Computed values

Formula, Theory, Remark, Result
"crystalline HfNbN2/Al2O3, with 7 interfacial O atoms per nm²", r2SCAN meta-GGA, a learned potential made the glass; this method failed its lab check, effective work function 5.111 eV
IrNi/SiO2, r2SCAN meta-GGA, a learned potential made the glass, effective work function 4.606 eV; work function of the parted electrode 4.793 eV; unrelaxed work of separation 0.729 J/m²